Simulation summary

clean Mo(110), surface Mo atom (bonded to 10 Mo, and to Si of the adsorbate; 0.1 Å below the adsorbate-free surface's top heavy atom) beside the adsorbed product of the step SiCl4 → SiCl3* + Cl*, θ = 0.89 nm⁻² by RPBE ΔSCF on r2SCAN+rVV10 geometries (remark: its lab check passed, but had no case like this; the product may have lower forms) -> Mo 3d5/2 binding energy (referenced to the Fermi level, calibrated to one measured line) 227.44 eV, EB(Mo 3d5/2) − EB(substrate Mo 3d5/2) -0.46 eV